MS1 predicts that Au substituting for Zn in cubic Fe₃ZnC (Pm3̄m) (sublattice concentration 1/8) (remark: doubtful) has a M_tot per cell of 51.65 μB.
HLE16 gives a neutral Br-on-Ni antisite defect in hexagonal FrNiBr₃ (P6₃/mmc) (30 atoms per supercell) a M_tot per cell of 13 μB and a max. atomic spin moment ms of 1.284 μB.
DFT (LDA) gives the neutral At self-interstitial in monoclinic La₂Cl₅At (Pm) (32 atoms per supercell) a M_tot per cell of 0.999 μB and a max. atomic spin moment ms of 0.490 μB.
AM05 predicts that Cu substituting for Mn in cubic MnCo₃Se₄ (P4̄3m) (sublattice concentration 1/4) (remark: doubtful) has a M_tot per cell of 0.054 μB and a max. atomic spin moment ms of 0.013 μB.
hybrid DFT (HSE06) gives the neutral vanadium vacancy (site 2 of 3) in monoclinic V₃SnO₈ (P2) (24 atoms per supercell) a M_tot per cell of 1 μB and a max. atomic spin moment ms of 0.845 μB.
TM gives the neutral As vacancy in tetragonal GaAl₃As₄ (I4̄2m) (32 atoms per supercell) (remark: doubtful: the moment doesn't fit the electron count, so bands are partly filled on this k-mesh) a M_tot per cell of 0.698 μB and a max. atomic spin moment ms of 0.091 μB.
MS1 predicts that the neutral In vacancy (site 2 of 5) in orthorhombic In₅GaP₅Sb (Pmm2) (24 atoms per supercell) (remark: doubtful) has a M_tot per cell of 0.273 μB and a max. atomic spin moment ms of 0.023 μB.
MS-B86bl gives Si substituting for Bi in rhombohedral BiRhF₆ (R3̄) (sublattice concentration 1/4) a M_tot per cell of 1 μB and a max. atomic spin moment ms of 0.297 μB.
DFT (r2SCAN) predicts that Cl substituting for N in zinc-blende gallium(III) nitride (sublattice concentration 1/16) (remark: doubtful) has a M_tot per cell of 0.370 μB and a max. atomic spin moment ms of 0.018 μB.
DFT (r2SCAN) gives Ta substituting for Ti in orthorhombic cobalt orthotitanate (Co₂TiO₄) (Imma) (sublattice concentration 1/4) (remark: not the ground state) a M_tot per cell of 23 μB and a max. atomic spin moment ms of 2.603 μB.
SOGGA gives In substituting for Co in rhombohedral Sr₃CoPtO₆ (R3̄c) (sublattice concentration 1/4) a M_tot per cell of 7.999 μB and a max. atomic spin moment ms of 2.351 μB.
hybrid DFT (HSE06) gives F substituting for O (next to 3 Lu) in hexagonal La₂LuScO₆ (P6̄m2) (sublattice concentration 1/24) a M_tot per cell of 1 μB and a max. atomic spin moment ms of 0.049 μB.
DFT-PBEsol gives the neutral N self-interstitial in trigonal hydrogen hexacyanocobaltate(III) (CoC₆N₆H₃) (P3̄1m) (32 atoms per supercell) a M_tot per cell of 3 μB and a max. atomic spin moment ms of 2.683 μB.
WC predicts that Ba substituting for Cs (site 1 of 2) in rhombohedral Cs₃RhF₆ (R3̄) (sublattice concentration 1/9) has a M_tot per cell of 1 μB and a max. atomic spin moment ms of 0.384 μB.
DFT-PBEsol gives a neutral Li-on-Ta antisite defect in rhombohedral LiSr₃TaO₆ (R3̄c) (44 atoms per supercell) a M_tot per cell of 4 μB and a max. atomic spin moment ms of 0.517 μB.
DFT-PBEsol predicts that N substituting for O (site 2 of 3) in monoclinic CsTaP₂O₈ (C2/m) (sublattice concentration 1/24) has a M_tot per cell of 1 μB and a max. atomic spin moment ms of 0.529 μB.